DFT results

A (11-20) slab of lithium barium silver phosphide (LiBa$_{2}$AgP$_{2}$) (space group No. 187) (8.9 Å film) was studied in r²SCAN+D3(BJ)-ATM+SOC, where its ionization energy equals 3.15 eV. The (101) surface of Ba5O4 (space group I4/m) (9.3 Å film) was studied in r²SCAN+D3(BJ), where its ionization energy equals 2.42 eV. A (110) slab of Bi$_{2}$Ti$_{2}$O$_{7}$ (bismuth pyrotitanate) (space group No. 12) (16.7 Å film) was studied in optB86b-vdW, where its ionization energy equals 6.30 eV. The (11-20) surface of BeZnS2 (space group Cm) (3.6 Å film) was studied in PBEsol, where its ionization energy equals 6.53 eV. The (010) surface of MgSnPAs (space group Cc) (4.2 Å film) was studied in HSE06, where its ionization energy equals 6.02 eV. Within LDA+SOC, a (110) film of La$_{2}$Ti$_{2}$O$_{7}$ (lanthanum dititanate) (about 12 Å thick (on the ordered crystal's own axes), with Se for the outermost O) is found to have an ionization energy of 6.34 eV. The (100) surface of BeCd3Te4 (space group I-42m) (9.4 Å film) was studied in WC, where its ionization energy equals 5.29 eV. Within PBEsol, the (001) surface of WTiO4 (space group P21) (10.1 Å film) is found to have an ionization energy of 6.05 eV. Within r²SCAN, a (010) slab of Si (silicon) (space group No. 11) (11.5 Å film, hydrogen-capped) is found to have an ionization energy of 4.97 eV. The (11-20) surface of Cs2KI3 (space group P-3m1) (7.9 Å film) was studied in HSE12s, where its ionization energy equals 5.72 eV. Within r²SCAN, a (100) slab of yttrium bismuth selenide (YBiSe) (space group No. 129) (4.2 Å film) is found to have an ionization energy of 4.90 eV. A (11-20) slab of RaO (radium oxide) (space group No. 194) (3.9 Å film) was studied in TASK, where its ionization energy equals 1.59 eV.